Calculated properties

crystal & case & functional & remark & reactive adsorption energy relative to the gas-phase molecule (negative = exothermic) [eV] \\
\hline
acetone adsorbed on amorphous SiO2 with 4.1 F per nm² & coverage 0.69 per nm², reacted: its O on 1 Si, 1 of its C on 1 O, inserted into a surface bond, and in the surface 1 Si-O bond opened & RPBE-D3//r2SCAN+rVV10 & not checked against measurements; one small patch, and a learned potential made the glass; the surface is metastable, as it has a lower form; other products may be lower & -0.61 \\
acetone adsorbed on Si(100)-(2×1), with one Cl on each dimer atom & coverage 0.85 per nm², reacted: its O on 1 Si, 1 of its C on 1 Si, inserted into a surface bond, and in the surface 1 Si-Si bond opened & r2SCAN+rVV10 & not checked against measurements; other products may be lower & -0.65 \\